First-principles data

## Cu (Fm-3m)
HSEsol results
K_0: 148 GPa
expt.: bulk modulus = 131 GPa (approximate)

## tetragonal Cu4O3 (I4_1/amd)
SCAN results
a: 5.784 Å
cell length c: 9.831 Å
expt.: a = 5.84, c = 9.93 Å (paramelaconite, tetragonal)